First-principles data

optB88-vdW predicts that Zr3Ge [Pm-3n] has a calculated band gap E_g of 0.0 eV. As measured, Zr3Ge (tP32 (Ti3P), P42/n) has a band gap of 0 eV (a metal, no gap).